Crystal & Symmetry & System & Functional & Remark & Result \\
\hline
rutile SnO2 & P42/mnm & vacancy of O next to a vacancy of Sn, charge -2, atom: Sn with 6 O at 1.94 to 2.16 Å, 3.0 Å from the defect & PBEsol ΔSCF on r²SCAN geometries & such values missed their lab check, which had only other elements & Sn 3d XPS chemical shift relative to the defect-free host -1.38 eV \\
perovskite superlattice with SrTiO3 and LaScO3 layered parallel to the (110) plane & - & alternating blocks of 1 and 1 cation layers, unstressed cell, SG P21 & r²SCAN+rVV10 & not checked against measurements & average distance from Ti to its bonded neighbors 1.950 Å; minimum bond length around Ti 1.887 Å; effective coordination number (ECoN) of Ti 5.6; maximum titanium offset with respect to its site in the ideal structure 0.12 Å; maximum oxygen offset with respect to its site in the ideal structure 0.47 Å \\
tetragonal (P42/nmc) Hf0.5Zr0.5O2 with Y on 12.5% of the cation sites and Nb on 12.5% of the cation sites & - & stress-free, one quasi-random Hf12Zr12Y4Nb4O64 cell & HSE06 on r²SCAN+rVV10 geometries & the same calculation in r2SCAN+rVV10 missed its lab check & energy relative to the polar orthorhombic Pca2_1 phase -9.5 meV per formula unit \\
a-In–Ga–Zn–O with cation ratio In:Ga:Zn = 2:1:3 & - & O atom (bonded to 1 In, 1 Ga and 2 Zn at 1.86 to 2.20 Å) (the lower in coupling of 2 such), non-defective cell, melt-quench realization 2 & r2SCAN & such values missed their lab check; a learned potential made the glass & C_Q(¹⁷O) -2.57 MHz; quadrupolar asymmetry parameter η_Q 0.43 \\
Ca2Ni3Ge2 & Pmma & r2SCAN-relaxed structure, b < c < a & r²SCAN + Boltzmann transport with a constant mean free path & this method missed its lab check; so anisotropic that a polycrystal's value can lie far from the mean & ordinary R_H at 295 K (H ∥ a, low-field limit, negative if electron-like) -3.41 ×10⁻¹⁰ m³/C; ordinary Hall coefficient R_0 at 295 K in a weak field parallel to b (negative for electron-like carriers) 7.15 ×10⁻¹⁰ m³/C; 295 K low-field ordinary Hall coefficient (B along c, electrons negative, holes positive) 2.08 ×10⁻¹⁰ m³/C; orientationally averaged weak-field ordinary Hall coefficient at 295 K 1.94 ×10⁻¹⁰ m³/C \\
Rh_4 on clean monoclinic HfO2(-111) & - & no reaction with the surface & r²SCAN+rVV10 & this method missed its lab check & energy of the heaped or upright form less the flat-lying form -0.42 eV \\
Ti2AlN & P63/mmc & Si incorporated on the N sublattice (SiN) & optB86b-vdW on r²SCAN geometries & not checked against measurements & dissolution energy of Si with bulk Si and N2 as reference states 5.81 eV \\
amorphous In-Ga-Zn oxide (In:Ga:Zn = 1:3:2) & - & Ga atom (neighbours O at 1.81, 1.83, 1.87 and 1.90 Å; nearest metal Zn at 3.04 Å; 4.14 Å from the defect) at an O vacancy (charge +1; the missing O was bonded to 1 In, 1 Ga and 1 Zn; nearest metals Ga at 1.7 Å, Zn at 2.0 Å, In at 2.5 Å, Ga at 3.1 Å and In at 3.4 Å) & LAK on r²SCAN geometries & a learned potential made the glass; this form is never the stable one in HSE06 & local s spin magnetization inside the PAW sphere 0.003 electrons; p-orbital spin population in the atom's PAW sphere 0.005 electrons; atomic d spin population ρ_d within the PAW radius 0.002 electrons \\
a-In–Ga–Zn–O with cation ratio In:Ga:Zn = 1:4:1 & - & O atom (bonded to 1 In and 2 Ga; 2.55 Å from the defect) at an O vacancy holding one H (charge -1; as H on metal; the missing O was bonded to 3 Ga; nearest metals Ga at 1.8 Å, Ga at 2.2 Å, Ga at 2.4 Å, Ga at 2.8 Å and Zn at 3.2 Å) & r2SCAN & such values missed their lab check; a learned potential made the glass; it may ionize in a larger cell; metals trap two of the electrons, and in HSE06 such forms are almost never as stable as charge +1 & C_Q(¹⁷O) 6.48 MHz; quadrupolar asymmetry parameter η_Q 0.36 \\
beta-Si3N4 & P63/m & Cr on Si's site, charge 0, spin 1, about Cs symmetry, nucleus: Si with 4 N at 1.73 to 1.74 Å, 2.98 Å from the atom with the most spin & PBEsol on HSE06 geometries & the isotropic part lacks core polarization & ²⁹Si a_iso -12.8 MHz; ²⁹Si anisotropic HFCC A_aniso (A∥ = A_iso + 2A_aniso) -0.99 MHz \\
Pd2Si & P-62m & 0.2 at% Pd above stoichiometry & r²SCAN + transition-state theory with r²SCAN vibrations & this method missed its lab check on diffusion in compounds; the vibrations may not be converged with the k-points; the crystal distorts easily, so it may depend on the cell; may be far off, as the crystal is nearly unstable; a lower path may exist & base-10 logarithm of the net-transport diffusion coefficient of silicon along [001], as distinct from its tracer value, in cm²/s at 100 °C -10.7; base-10 logarithm of the net-transport diffusion coefficient of silicon along [001], as distinct from its tracer value, in cm²/s at 300 °C -8.6; base-10 logarithm of the net-transport diffusion coefficient of silicon along [001], as distinct from its tracer value, in cm²/s at 400 °C -8.0; pre-exponential factor of the net-transport (non-tracer) diffusion coefficient of Si along the c axis 2e-05 cm²/s \\
fcc Ag & - & substitutional vanadium & r2SCAN & the same calculation in PBEsol missed its lab check & diagonal component of the isotropic elastic dipole tensor, P_11 = P_22 = P_33 (positive for lattice expansion) -0.5 eV \\
Si0.5Ge0.5(100), with OH on each dimer's Si and H on its Ge, on alternate sides of the row, after replacing 1.6 OH per nm² by Cl & - & reaction OH(surface) + 1/2 Cl2(g) → Cl(surface) + 1/2 O2(g) + 1/2 H2(g), surface area of 1.23 nm² per cell & RPBE//r²SCAN+rVV10 & r2SCAN+rVV10 missed its lab check on metals; one random arrangement of the alloy & cumulative average reaction energy up to this coverage, starting from zero 1.22 eV \\
gas-phase dissociative electron attachment e⁻ + 1-C4F8 → CF3CF2CFCF⁻ + F & - & parent molecule: octafluoro-1-butene & B2GP-PLYP-D3(BJ)//ωB97X-D3(BJ) & not checked against measurements & thermodynamic threshold energy at 0 K 2.46 eV \\
single Ru atom on freestanding monolayer 1H-MoSe2 with an O_Se substitutional defect in the upper face & - & at the lowest-energy site & r²SCAN+rVV10 & - & vertical displacement from the sheet midplane, upward positive 1.25 Å; Ru Bader charge 0.27 e; Hirshfeld spin moment of Ru 0.00 μB; spin moment of the whole cell (N↑ − N↓) 0 μB; minimum Ru–O separation 1.95 Å; minimum Ru–Mo separation 2.14 Å \\
one Ga atom on free-standing monolayer 1H-MoS2 with a vacancy of one Mo and three of its S neighbours (cut from the upper face) & - & where it lands from above, in a periodic sheet of 77 atoms & HSE06+rVV10 on r²SCAN+rVV10 geometries & - & highest occupied molecular orbital (HOMO) energy with respect to the vacuum on the atom's side of the sheet -5.77 eV; lowest unoccupied molecular orbital (LUMO) energy with respect to the vacuum on the atom's side of the sheet -4.76 eV \\
bare AlN(10-10) & - & band of the antisymmetric deformation of CH3 bonded to Si (mixed with the antisymmetric deformation of CH3 bonded to Al and Si; 4 modes per cell) at the reacting site after the step SiMe3(NMe2) → SiMe3* + NMe2*, in-plane cell area of 0.9 nm² & PBEsol & not checked against measurements; the product may have lower forms; rough, from few k-points & infrared band strength per cell, summed over the two in-plane axes 19 km/mol \\
gas-phase reaction PH2(OiPr) → PH3 + Me2CO & - & - & transition-state theory on ωB97M-V//PBE0-D3(BJ) & not checked against measurements & log10(k∞/s⁻¹) at 200 °C -21.0; log10(k∞/s⁻¹) at 300 °C -15.0; log10(k∞/s⁻¹) at 400 °C -10.8 \\
Si(100)-(2×1), with one H on each dimer atom & - & etch step (*Si)SiBr3 → *SiBr + SiBr2(g) (SiBr2 leaving; once the site has reacted with 2 HBr), 1.18 nm² cell & rev-vdW-DF2//r²SCAN+rVV10 & r2SCAN+rVV10 missed its lab check on barriers; the saddle may be that of another motion & forward barrier height ΔE‡ 1.23 eV; overall energy barrier (largest increase from any state to a subsequent one, including desorption) 1.52 eV \\
the gas-phase ion-pair formation e⁻ + GaMe2(OAc) → GaMe2⁺ + OAc⁻ + e⁻ & - & - & ωB97M-V//ωB97X-D3(BJ) & not checked against measurements & thermodynamic threshold energy at 0 K 7.73 eV \\
initially bare anatase TiO2(101), after replacing 1.7 O per nm² by S & - & reaction O(surface) + 1/2 S2(g) → S(surface) + 1/2 O2(g), surface area of 1.16 nm² per cell & HSE06//r²SCAN+rVV10 & not checked against measurements & cumulative average reaction energy up to this coverage, starting from zero 1.90 eV \\
the gas-phase dissociative ionization e⁻ + GaCl2I → GaCl2 + I⁺ + 2 e⁻ & - & - & CCSD(T)//ωB97X-D3(BJ) & not checked against measurements & thermodynamic threshold energy at 0 K 13.17 eV \\
amorphous indium-gallium oxide (1:1 In:Ga) & - & O atom (bonded to 2 In and 2 Ga; 3.55 Å from the defect) at interstitial H (charge +1; as a hydroxyl; nearest metals In at 2.6 Å, In at 2.7 Å, Ga at 2.8 Å, In at 2.8 Å and Ga at 2.9 Å) & r2SCAN & not checked against measurements; a learned potential made the glass; without the cell's charged background, about 0.2 eV higher per unit of positive charge; with the core hole its sign may differ & initial-state O 1s core-level shift (CLS) from the mean O binding energy in the defect-free film 1.05 eV; O 1s BE shift (initial state only, same atom, defective minus pristine) 0.06 eV \\
Si-C bond-breaking step in wet etching of low-k OSG (modeled by the Si(OH)F2-CH3 cluster) by aqueous F⁻ & - & microsolvated by 3 extra waters, 1 mol/L etchant, associative route & ωB97M-V/SMD//B3LYP-D4 & this method missed its lab check; the change with temperature is unreliable & ΔG‡ at 80 °C (maximum rise in G from the reactants or any prior minimum) 163.8 kJ mol⁻¹; log10 of the Eyring rate constant per bond (s⁻¹) at 80 °C and 1 M etchant -11.4 \\
amorphous SiO2 surface with an OH density of 4.1 nm⁻² & - & reaction O-H* + MoO2Br2 → O-MoOBr2(OH)*, surface cell area 1.45 nm², p = 10 Pa & transition-state theory on optB88-vdW//r²SCAN+rVV10 & r2SCAN+rVV10 missed its lab check on sticking probabilities; one patch of a glass that a learned potential made; the product can fall back, so it assumes a further step that takes 1 s; the slab has a lower form; with estimated vibrations & lg(r_net / s⁻¹) per site, competing pathways excluded, T = 150 °C -9.4; lg(r_net / s⁻¹) per site, competing pathways excluded, T = 250 °C -10.4; lg(r_net / s⁻¹) per site, competing pathways excluded, T = 350 °C -11.0; lg(r_net / s⁻¹) per site, competing pathways excluded, T = 450 °C -11.5 \\
InGaZnO4 & P2/m & Cr incorporated on the Ga sublattice (CrGa), Ga and Zn ordered in rows, charge 0, spin 3/2, about Cs symmetry, nucleus: Zn with 4 O at 1.98 to 2.01 Å, 3.35 Å from the atom with the most spin, mean of 2 alike & HSE06 & the isotropic part lacks core polarization & ⁶⁷Zn Fermi contact parameter a 2.83 MHz; ⁶⁷Zn anisotropic hyperfine constant b (A∥ = a + 2b) 0.20 MHz \\
clean (-111) face of ZrO2 in the monoclinic phase & - & surface Zr atom (bonded to 6 O, and to O of the adsorbate; 1.3 Å below the adsorbate-free surface's top heavy atom) beside intact adsorbed iPrOH, coverage 0.75 × 10¹⁴ cm⁻² & r²SCAN ΔSCF on r²SCAN+rVV10 geometries & its lab check passed, but had no case like this; less sure for a transition metal in a compound & Zr 3d5/2 binding energy shift relative to the substrate peak 0.04 eV; initial-state contribution to the substrate-referenced zirconium 3d5/2 binding-energy shift -0.04 eV; final-state (screening) contribution to the Zr 3d5/2 binding energy shift from the substrate line 0.08 eV \\
the reaction SiHI* → SiH* + I* on Ni/Si-terminated NiSi(111) & - & - & rev-vdW-DF2 & - & length of the breaking Si-I bond in the transition state 2.90 Å; rigid-slab imaginary frequency at the first-order saddle point, given as a positive number 118 cm^-1; net Bader charge on the adsorbate in the activated complex -0.25 e; ZPE difference between transition state and initial state -0.03 eV \\
bare Ru(0001) slab & - & surface Ru atom (bonded to H and 9 Ru; level with the adsorbate-free surface's top heavy atom) beside reacted Ta(NMe2)5 (split into C8H24N4Ta (on Ru) and C2H6N (on Ru)), coverage 0.99 × 10¹⁴ cm⁻² & r²SCAN+rVV10 & other products may be lower & bond length d(Ru-H) 1.97 Å; Ru-Ru bond length (min) 2.56 Å; largest bond length d(Ru–Ru) 2.74 Å \\
gas-phase dissociation AlH2(iPr)⁻ → AlH2 + iPr⁻ & - & - & ωB97M-V//ωB97X-D3(BJ) & not checked against measurements & 0 K dissociation energy 3.57 eV \\
Al(CH3)3 adsorbed on Al/Ir-terminated IrAl(110) & - & - & optB88-vdW//rev-vdW-DF2 & the same calculation in rev-vdW-DF2 missed its lab check on binding energies; a bond is so stretched that an adsorbate may be little more than its pieces; some starts fell apart, so it may be short-lived & G_ads (harmonic), 10 Pa, 200 °C -0.42 eV; G_ads (harmonic), 10 Pa, 300 °C -0.16 eV; G_ads (harmonic), 10 Pa, 400 °C 0.10 eV \\
gaseous NbI4⁻ & - & triplet, anion of: niobium tetraiodide & ωB97X-D3(BJ) & - & r(Nb-I) (center to ligand) 2.671 Å; minimum bond angle θ(I–Nb–I) 109 deg; ∠(I–Nb–I)_max 110 deg \\